At the SOGGA level, the (100) surface plane of MoNb₅Ti₂ (I4/mmm, tetragonal) (4.6 Å thin film) (remark: doubtful: it includes the strain energy of another functional's geometry) shows a surface formation energy of 2.36 J m-2. According to SevenNet-0 (machine-learned potential), the (112̄0) surface plane of AgBaF₆ (R3̄m, rhombohedral) (3.8 Å thin film) has a surface formation energy of 0.17 J m-2. According to DFT-PBEsol, the (100) surface plane of CoHf₂Ge₂ (P4/mbm, tetragonal) (6.2 Å thin film) has a surface formation energy of 1.93 J m-2. According to DFT-PBEsol, the (110) surface plane of Al₂FeMn (Cmcm, orthorhombic) (12.2 Å thin film) has a surface formation energy of 2.01 J m-2. At the DFT-PBEsol level, the (10-10) surface of Zr6PdTe2 (P-62m) (13.3 Å film) shows a surface formation energy of 1.45 J m-2. According to DFT-r2SCAN, the (001) surface of NiCu (C2/m) (17.0 Å film) (remark: doubtful: it includes the strain energy of another functional's geometry) has a surface formation energy of 2.03 J m-2. At the DFT-PBEsol level, the (110) surface plane of PbSr₄S₅ (I4/m, tetragonal) (20.0 Å thin film) shows a surface formation energy of 0.69 J m-2. According to N12, the (110) surface plane of In₂MgSr₃ (P4/mmm, tetragonal) (11.5 Å thin film) (remark: doubtful: it includes the strain energy of another functional's geometry) has a surface formation energy of 0.58 J m-2. According to DFT-r2SCAN, the (100) surface of MoCoGa (I4mm) (11.0 Å film) has a surface formation energy of 2.52 J m-2. According to WC, the (100) surface plane of MgTe (P4₂/mnm, tetragonal) (11.6 Å thin film) (remark: doubtful: it includes the strain energy of another functional's geometry) has a surface formation energy of 0.19 J m-2. At the optPBE-vdW level, the (101̄0) surface plane of Pb₆STe₅ (P3̄m1, trigonal) (3.9 Å thin film) (remark: doubtful: it includes the strain energy of another functional's geometry) shows a surface formation energy of 0.49 J m-2. At the DFT-HSE06 level, the (100) surface plane of Y₅SiSe₅ (C2/m, monoclinic) (12.1 Å thin film) (remark: doubtful: it includes the strain energy of another functional's geometry) shows a surface formation energy of 1.22 J m-2.